DFT results

decomposition of surface-bound CH2C(CH2)O to surface-bound CH2C(CH)O and hydrogen adatom on Pt(111) / harmonic transition-state theory on RPBE//rev-vdW-DF2 / log₁₀ of the forward rate constant kf (s⁻¹) at 200 °C 6.0 / log₁₀ of the forward rate constant kf (s⁻¹) at 300 °C 7.4 / log₁₀ of the forward rate constant kf (s⁻¹) at 400 °C 8.3 / log10 of the reverse rate constant in s⁻¹ at 300 °C, per site at unit coverages 6.9